Calculated properties

CoAl (space group P63/mmc), In substituting for Al, 25% In; PBEsol; density of states within about 0.4 eV of the Fermi level: 0.874 states/eV per atom; spin polarisation near the Fermi level: -34.58 %; net spin moment of the cell: 2.54 μB; largest spin moment on one atom: 0.736 μB
Al2Zr5C3 (space group C2/m); r²SCAN+D3(BJ)-ATM; density of states within about 0.4 eV of the Fermi level: 0.307 states/eV per atom
Sn2Cu3Au3 (space group Amm2), substitutional Zn impurity at the Au site (ZnAu) (site 2 of 2), 16.7% Zn doping; LDA (VWN); density of states within about 0.4 eV of the Fermi level: 0.291 states/eV per atom
Ge5C (space group I-4m2); LDA; density of states within about 0.4 eV of the Fermi level: 0.096 states/eV per atom